Computed values

| crystal | space group | functional | result |
|---|---|---|---|
| NaAuTe | P2_1/m, #11 | r2SCAN+rVV10 | static dielectric constant 16.9 |
| Li4Ba3Bi4 | Immm, #71 | r2SCAN+rVV10 | V/N 30.1 Å^3/atom |
| LiAlSiSe4 | I222, #23 | r2SCAN+rVV10 | lowest optical phonon frequency at Γ 59 cm⁻¹; highest zone-centre phonon wavenumber with the longitudinal-optical (LO) correction 476 cm⁻¹; mean wavenumber of the polar vibrational modes 233 cm⁻¹ |
| Nb6Mo2C7 | P4332 | DFT-r2SCAN | ⟨ε_2^inter⟩ (λ = 800–2500 nm) 59.9; ⟨σ_abs⟩/V over the 700–1350 nm band for a small sphere in H₂O 3.9 μm² per μm³; ⟨σ_abs⟩/V over the 400–700 nm band for a small sphere in H₂O 16.3 μm² per μm³ |
| CaCuH3 | Pm-3m, #221 | DFT-r2SCAN | ω_log (r2SCAN) 73.5 meV; λ_ep⟨(ħω)²⟩ with the r²SCAN functional 1921 meV² |
| AgMoO2(AsO4) | Pca2_1, #29 | r2SCANh | net magnetic moment μ 0.00 μ_B/atom |
| PrYO3 | Pnma, #62 | DFT-r2SCAN | ε_∞ 4.22; lowest optical phonon frequency at Γ 70 cm⁻¹; highest zone-centre phonon wavenumber with the longitudinal-optical (LO) correction 623 cm⁻¹; mean wavenumber of the polar vibrational modes 114 cm⁻¹ |
| PbGa2Br8 | C2/m, #12 | rev-vdW-DF2 | net magnetic moment μ 0.00 μ_B/atom |